Simulation summary

Mg₃BN₃ (magnesium boron nitride) (No. 123)
functional: DFT-r2SCAN
remark: doubtful
κph ∥ c at 300 K: 11.84 W/(m·K)